First-principles data

amorphous Al2O3 between TiN(001) electrodes, Ti atom (bonded to 1 H at 1.92 Å and 5 N at 2.04 to 2.16 Å; bonded to the added H; 1.9 Å into the electrode from the electrode's outer plane) at interstitial H (3.6 Å into the electrode from the electrode's outer plane) in a stack by PBEsol ΔSCF on r²SCAN geometries (remark: atoms' shifts narrowly missed their lab check; one small model of the interface; the stack has a lower, rebuilt form) => Ti 2p core-level shift relative to the same atom in the defect-free structure -0.18 eV, initial-state Ti 2p binding energy shift relative to the same atom in the defect-free structure -0.17 eV, final-state component of the Ti 2p CLS vs. the same atom in the defect-free cell -0.01 eV
zircon-type HfSiO₄, Ti_Hf–Si_Hf center, charge 0, atom: Ti with 8 O at 1.86 to 2.69 Å, part of the defect by PBEsol ΔSCF on r²SCAN geometries (remark: such values missed their lab check, which had only other elements) => ΔEB(Ti 2p) relative to Ti_Hf (q = 0) -0.22 eV